compound, space group, case, theory, remark, result
monoclinic SrCaBN2Cl, "P21/m, No. 11", -, HSE06, -, calculated band gap Eg 3.9 eV
orthorhombic La2TeO6, "P212121, No. 19", -, r2SCAN, -, formation energy per atom -2.7 eV/atom
Li4Ag5CuCd4In10S24, P1, -, r2SCAN+rVV10, -, net magnetic moment μ 0.0 μ_B/atom
orthorhombic Hf15Ti7RuWO48, "Cmm2, No. 35", -, r2SCAN, -, modulus of rigidity (G) 103 GPa; E 269 GPa
orthorhombic ZrIrGa2, "Cmcm, No. 63", (111)-oriented surface, r2SCAN, -, surface formation energy 1.8 J/m^2
hexagonal Ni4Cu7Ga, "P63, No. 173", -, r2SCAN, -, formation energy per atom 0.0 eV/atom
GaAl4Se4S4, F-43m, -, r2SCAN+rVV10, -, formation energy per atom -0.9 eV/atom
orthorhombic Ga3BAs4, "Pmn21, No. 31", (010)-oriented surface, r2SCAN, -, surface formation energy 0.6 J/m^2
BaSc4RuIr3, P4/nmm, (001) surface, r2SCAN, -, surface formation energy 0.2 J/m^2
ScZr6Sn2N6, R-3m, (0001) surface, r2SCAN, -, surface formation energy 0.6 J/m^2
tetragonal ScTiRu4AlSi, "P4/mmm, No. 123", -, r2SCAN, -, "root-mean-square band velocity at EF 3.48 10⁵ m/s; plasma energy along the a direction 4.34 eV; ħω_p,b 4.34 eV; Drude plasma frequency for E ∥ c 4.28 eV"
orthorhombic BaRhPdGe2, "F222, No. 22", -, r2SCAN, -, mass density 7.42 g/cm³; energy relative to competing phases 52 meV/atom; cohesive energy per atom 4.58 eV/atom; total density of states (TDOS) at EF 0.51 per eV per atom
rhombohedral Cu2Ga, "R3m, No. 160", -, PBEsol, -, formation energy per atom -0.1 eV/atom
tetragonal Ca3Fe2Te2O12, "I41/acd, No. 142", -, r2SCAN, -, incompressibility 89 GPa
cubic Ac3GeN, "Pm-3m, No. 221", -, r2SCAN, -, net magnetic moment μ 0.0 μ_B/atom
orthorhombic Cs4TaIn5P8, "I222, No. 23", -, HSE06, -, calculated minimum direct band gap 1.96 eV
NaAlSiTeSe2S, P1, -, r2SCAN+rVV10, -, mass density 3.45 g/cm³; cohesive energy per atom 3.82 eV/atom
RbInO2, Pna21, -, r2SCAN, -, formation energy per atom -1.7 eV/atom
orthorhombic V4Mo3Tc, "Pmmm, No. 47", (110)-oriented surface, r2SCAN, -, surface formation energy 3.0 J/m^2
monoclinic LiAlF4, "P21/c, No. 14", (010)-oriented surface, r2SCAN, -, surface formation energy 0.7 J/m^2
rhombohedral Ba3Si2Te6, "R-3c, No. 167", (01-15)-oriented surface, r2SCAN, -, surface formation energy 0.3 J/m^2
hexagonal BaAl2As2, "P63/mmc, No. 194", -, r2SCAN+rVV10, -, mass density 4.33 g/cm³; energy relative to competing phases 92 meV/atom; cohesive energy per atom 3.96 eV/atom
orthorhombic Rb2Zn3Sn2S8, "C222, No. 21", -, r2SCAN, -, mass density 3.93 g/cm³; energy relative to competing phases 52 meV/atom; cohesive energy per atom 3.30 eV/atom
tetragonal AgHF2, "P4/mbm, No. 127", -, r2SCAN, -, net magnetic moment μ 0.0 μ_B/atom
orthorhombic LiNd4AlO8, "Cmmm, No. 65", -, GW (G0W0 from r2SCAN), 4f levels left out, calculated band gap Eg 4.5 eV
monoclinic WMo2Te6, "P21/m, No. 11", -, r2SCAN+rVV10, -, mass density 8.04 g/cm³; energy relative to competing phases 9 meV/atom; cohesive energy per atom 4.17 eV/atom; total density of states (TDOS) at EF 0.17 per eV per atom
monoclinic Cu7Al2O10, "C2/m, No. 12", -, PBEsol, the magnetic order is undecided, net magnetic moment μ 0.0 μ_B/atom
orthorhombic Co3Ir, "Amm2, No. 38", -, r2SCAN, -, maximum atomic magnetic moment μ_max 2.03 μB; magnetization 1.54 T; magnitude of the spin polarisation of the Fermi-level density of states 49 %; E(lowest non-FM order) − E(FM) 111 meV per magnetic atom
orthorhombic Zr2AuN, "Cmcm, No. 63", (130)-oriented surface, r2SCAN, -, surface formation energy 1.9 J/m^2
monoclinic AgAuSe, "C2/m, No. 12", (11-1)-oriented surface, the study of adsorption in HSE06 (starting from r2SCAN's structures), -, DFT-HSE06 adsorption energy of atomic oxygen 2.60 eV; DFT-HSE06 adsorption energy of atomic sulfur 0.57 eV; oxygen adsorption energy minus sulfur adsorption energy with the HSE06 hybrid functional 2.04 eV
tetragonal LaSc12Zr3N16, "I4/mmm, No. 139", -, r2SCAN, -, formation energy per atom -2.1 eV/atom
orthorhombic MgHf2N3, "Immm, No. 71", -, r2SCAN, -, incompressibility 237 GPa